| Formula | System | Theory | Remark | Result |
|---|---|---|---|---|
| the reaction MoO2Cl2* → MoOCl2* + O* on Mo(321) precovered with 10.8 O per nm² | 1.11 nm² cell | rev-vdW-DF2 | this method missed its lab check on clean surfaces' barriers; the layer rearranges into a higher form than its reference, and a lower one may exist; an adsorbed state may be short-lived; the barrier may be far too high, as the path may not begin at the reactant's lowest pose; the saddle has no imaginary mode on a rigid slab; an earlier saddle may be higher | E_a from the adsorbed reactant 0.76 eV |
| the reaction RuCp(CO)* → Ru(Cp)* + CO* on Ru(10-11) | - | r2SCAN+rVV10//rev-vdW-DF2 | the same calculation in rev-vdW-DF2 missed its lab check | E_a from the adsorbed reactant 0.54 eV |
| Al(CH3)F2* → AlF2* + CH3* on Rh(211) | - | RPBE//rev-vdW-DF2 | - | E_a from the adsorbed reactant 0.01 eV; transition-state energy relative to the gas-phase reactant -1.02 eV |